{"compound": "rhombohedral potassium metaniobate", "space_group": "R3m", "system": "holes", "method": "r2SCAN with spin–orbit coupling", "Seebeck coefficient at 600 K and a carrier concentration of 1e+18 cm⁻³ [μV K⁻¹]": 819, "Seebeck coefficient at 600 K and a carrier concentration of 1e+19 cm⁻³ [μV K⁻¹]": 621, "Seebeck coefficient at 600 K and a carrier concentration of 1e+20 cm⁻³ [μV K⁻¹]": 423, "Seebeck coefficient at 600 K and a carrier concentration of 1e+21 cm⁻³ [μV K⁻¹]": 226}
{"compound": "Au4 Ca1 Mg2", "space_group": "I4/mmm", "method": "PBEsol with spin–orbit coupling", "resistivity temperature coefficient α at room temperature [% per K]": 0.35, "electrical resistivity at 77 K [μΩ·cm]": 2.4, "8 nm wire resistivity at room temperature along the best of three axes [μΩ·cm]": 28, "current-weighted MFP at room temperature [nm]": 15, "Drude relaxation time at room temperature [fs]": 16, "electronic thermal conductivity κ_e at room temperature estimated using the Wiedemann-Franz law [W/mK]": 62}